First-principles data

r²SCAN gives the (110) surface of Hg2InSe (C2/m) (3.9 Å film) an electron affinity χ of 3.79 eV. HSE06 gives a (100) thin film of platinum tin selenide PtSnSe (thickness ≈ 9 Å, Ge substituted for the outermost Sn) an electron affinity χ of 4.58 eV.